Calculated properties

Q: What does HSE06 with spin–orbit coupling give for conduction-band electrons in alpha-calcium digermanide?
A: The maximum PF/τ at room temperature is 12 ×10¹⁰ W/(m K² s), the maximum PF/τ at 600 K is 43 ×10¹⁰ W/(m K² s) and the maximum PF/τ at 900 K is 78 ×10¹⁰ W/(m K² s).

Q: What does HSE06 with spin–orbit coupling give for conduction-band electrons in KCa4B3O9 in Ama2, orthorhombic?
A: The maximum PF/τ at room temperature is 3.0 ×10¹⁰ W/(m K² s), the maximum PF/τ at 600 K is 8.7 ×10¹⁰ W/(m K² s) and the maximum PF/τ at 900 K is 16 ×10¹⁰ W/(m K² s).

Task: estimate the HSE06 with spin–orbit coupling result for conduction-band electrons in 2H-molybdenum(IV) selenide.
Answer: maximum PF/τ at room temperature 26 ×10¹⁰ W/(m K² s), maximum PF/τ at 600 K 68 ×10¹⁰ W/(m K² s) and maximum PF/τ at 900 K 100 ×10¹⁰ W/(m K² s)

Q: What does r²SCAN with spin–orbit coupling give for conduction-band electrons in Ho2O2Se in P-3m1, trigonal?
A: The maximum PF/τ at room temperature is 6.7 ×10¹⁰ W/(m K² s), the maximum PF/τ at 600 K is 22 ×10¹⁰ W/(m K² s) and the maximum PF/τ at 900 K is 40 ×10¹⁰ W/(m K² s).

Task: estimate the r²SCAN with spin–orbit coupling result for conduction-band electrons in silicon dicarbodiimide in Pn-3m, cubic.
Answer: maximum PF/τ at room temperature 29 ×10¹⁰ W/(m K² s), maximum PF/τ at 600 K 46 ×10¹⁰ W/(m K² s) and maximum PF/τ at 900 K 58 ×10¹⁰ W/(m K² s)

Task: estimate the HSE06 with spin–orbit coupling result for holes in AgGeF5 in C2/c, monoclinic (remark: The holes are so heavy that they may hop rather than move in bands, which the calculation assumes).
Answer: maximum PF/τ at room temperature 3.3 ×10¹⁰ W/(m K² s), maximum PF/τ at 600 K 2.6 ×10¹⁰ W/(m K² s) and maximum PF/τ at 900 K 2.2 ×10¹⁰ W/(m K² s)

Q: What does HSE06 with spin–orbit coupling give for conduction-band electrons in zinc zirconate in R-3c, rhombohedral?
A: The maximum power factor per unit relaxation time (PF/τ) for Seebeck magnitudes ≥ 100 μV/K at room temperature is 3.0 ×10¹⁰ W/(m K² s) and the maximum power factor per unit relaxation time (PF/τ) for Seebeck magnitudes ≥ 100 μV/K at 600 K is 8.0 ×10¹⁰ W/(m K² s).

Task: estimate the HSE06 with spin–orbit coupling result for conduction-band electrons in ZnBa2Ge2OS6 in P-421m, tetragonal.
Answer: maximum power factor per unit relaxation time (PF/τ) for Seebeck magnitudes ≥ 100 μV/K at room temperature 2.2 ×10¹⁰ W/(m K² s), maximum power factor per unit relaxation time (PF/τ) for Seebeck magnitudes ≥ 100 μV/K at 600 K 6.2 ×10¹⁰ W/(m K² s) and maximum power factor per unit relaxation time (PF/τ) for Seebeck magnitudes ≥ 100 μV/K at 900 K 16 ×10¹⁰ W/(m K² s)